| formula | space group | theory | heat of formation [eV/atom] |
|---|---|---|---|
| RbBa2Sb5 | Cmc21 | r2SCAN+rVV10 | -0.81 |